## Rb₂Mg₂AsBi (space group P4mm, no. 99)
DFT (PBEsol) results
ρ: 4.415 g/cm3
average nearest-neighbour interatomic distance: 3.090 Å
lattice constant a: 4.756 Å
lattice parameter c: 8.370 Å
average nearest-neighbor distance at the 13-coordinate Rb site: 3.861 Å

## BaLu₂O₃ (space group P3̄m1, no. 164)
HSEsol+SOC results
remark: without LO-TO splitting
highest optical phonon frequency at Γ: 432 cm-1